DFT results

| Crystal | Case | Method | Remark | ε(+2/+1) − E_VBM, 4H-SiC [eV] | +2/+1 transition level below the CBM of 4H-SiC [eV] | +2/+1 trap level above the valence band edge of amorphous SiO₂ [eV] | Thermodynamic transition level (+2/+1), energy below the conduction band minimum of amorphous SiO₂ [eV] | ε(+1/0) − E_VBM, 4H-SiC [eV] | +1/0 transition level below the CBM of 4H-SiC [eV] |
|---|---|---|---|---|---|---|---|---|---|
| C interstitial near the nitrided SiO₂–4H-SiC(112̄0) interface | 0.1 Å into the amorphous SiO2 from interface 2, bonded to 1 H + 1 N + 1 Si at charge +2, bonded to 1 O + 2 Si at charge -2 | HSE06 | one site in one model; the defect moves or rebonds away from this site; this method missed its lab check | 0.21 | 2.93 | 2.81 | 4.67 | 0.24 | 2.90 |